DFT results

La2BiSb2 (space group No. 71) by HSE06 => density of states within about 0.2 eV of the Fermi energy 0.446 states/eV per atom
Ca2ScC3 (space group No. 71), on the lattice of Ca2ScO3 by PBEsol => density of states within about 0.2 eV of the Fermi energy 1.064 states/eV per atom, intraband plasma frequency ω_p (isotropic average) 4.949 eV, (ρλ)_avg over directions 7.233 10⁻¹⁶ Ω m²
Sn2GeSi (space group P3m1) by r2SCAN+rVV10 => density of states within about 0.2 eV of the Fermi energy 0.145 states/eV per atom
ZrCo2As2 (space group I4/mmm) by PBEsol => density of states within about 0.2 eV of the Fermi energy 0.482 states/eV per atom, spin polarization near E_F -8.71 %, largest local spin magnetic moment μ_spin 0.564 μB
Zr2CS MAX phase by HSE03 => density of states within about 0.2 eV of the Fermi energy 0.193 states/eV per atom
RuPdAlGa (space group No. 47), on the lattice of RuPdZnGa by TPSS => density of states within about 0.2 eV of the Fermi energy 0.295 states/eV per atom, mean magnitude of the group velocity on the Fermi surface 5.481 10⁵ m/s
hcp Lu, +3% biaxial strain in the (11-20) plane by rev-vdW-DF2 => density of states within about 0.2 eV of the Fermi energy 1.788 states/eV per atom, mean magnitude of the group velocity on the Fermi surface 2.780 10⁵ m/s, strain energy 12.81 meV atom⁻¹, average in-plane normal stress (+ tensile, − compressive) 2.985 GPa
La2PdSi3 (space group Pmm2), +3% biaxial strain in the (001) plane by LDA => density of states within about 0.2 eV of the Fermi energy 0.505 states/eV per atom
Zr4P2Se3S (space group No. 6), -1.5% uniaxial strain along [100] by MS-B86bl (remark: doubtful) => density of states within about 0.2 eV of the Fermi energy 0.331 states/eV per atom
Ti2Al (space group No. 194) by LDA => density of states within about 0.2 eV of the Fermi energy 1.110 states/eV per atom
TiPtAu2 (space group No. 123) by LAK (remark: doubtful: it relaxed to a cell whose proportions differ from the given one's by over 8%) => density of states within about 0.2 eV of the Fermi energy 0.641 states/eV per atom, mean magnitude of the group velocity on the Fermi surface 3.647 10⁵ m/s, spin polarization near E_F 29.11 %, largest local spin magnetic moment μ_spin 1.188 μB
PtBiTe (space group No. 31) by LDA => density of states within about 0.2 eV of the Fermi energy 0.522 states/eV per atom
HfAg3S4 (space group No. 215) by PBEsol => density of states within about 0.2 eV of the Fermi energy 0.849 states/eV per atom, polycrystalline shear modulus in the Voigt-Reuss-Hill approximation 10.20 GPa, aggregate Young's modulus Y (VRH) 27.21 GPa, elastic stiffness coefficient c11 59.02 GPa, elastic stiffness coefficient c12 11.52 GPa, elastic stiffness coefficient c44 5.31 GPa
HfGeS (space group No. 129) by rev-vdW-DF2 => density of states within about 0.2 eV of the Fermi energy 0.176 states/eV per atom
ZrMoSe3Te (space group P3m1), -0.5% biaxial strain in the (0001) plane by r2SCAN+rVV10 => density of states within about 0.2 eV of the Fermi energy 0.354 states/eV per atom, strain energy 0.340 meV atom⁻¹, average in-plane normal stress (+ tensile, − compressive) -0.553 GPa
ReSi (space group P213) by vdW-DF3-opt2 => density of states within about 0.2 eV of the Fermi energy 0.653 states/eV per atom